[DD-PBE0 on HSE06 geometries] c-Si, pair made of a H interstitial defect and an O interstitial defect, charge 0, spin 1/2, about Cs symmetry, nucleus: Si with 4 Si at 2.35 to 2.36 Å, 3.51 Å from the atom with the most spin, mean of 2 alike (remark: this charge is never the stable one; probably depends on the cell's size; the isotropic part lacks core polarization): isotropic hyperfine constant a(²⁹Si) = -22.1 MHz, A_dip(²⁹Si) (A∥ = A_iso + 2A_dip) = 0.83 MHz
[HSE06 hybrid DFT] 4H-SiC (P6_3mc), Si-site Co, 4H polytype, charge -2, spin 3/2, on the hexagonal site of Si, about C3v symmetry, nucleus: Si with 4 C at 1.83 to 1.90 Å, 3.07 Å from the atom with the most spin, mean of 3 alike (remark: the isotropic part lacks core polarization): isotropic hyperfine constant a(²⁹Si) = -2.49 MHz, A_dip(²⁹Si) (A∥ = A_iso + 2A_dip) = -0.40 MHz